Simulation summary

DFT-r2SCAN predicts that V$_4$Ta$_2$ZrHfGe$_4$ [#107] has a density of states within about 0.4 eV of the Fermi level of 0.445 states/eV per atom, a highest zone-centre vibration of the computed cell of 328.7 cm⁻¹ and an energy of mixing from HfTaV2Ge2 and ZrTaV2Ge2 in the P4mm structure of 0.297 meV/atom.